DFT results

Within WC, tetragonal AuMg4Rh (P4/mmm) is found to have a softest optical mode frequency at q = 0 (negative if unstable) of 60.88 cm-1.
Within DFT (r2SCAN), MnCoNi4 (Pmm2) is found to have a lattice constant a of 2.536 Å, a b-axis lattice constant of 3.474 Å, a lattice constant c of 7.562 Å, a ρ of 8.690 g/cc, a ⟨d_NN⟩ of 2.464 Å and a shortest center-to-vertex distance in the Mn coordination polyhedron of 2.523 Å.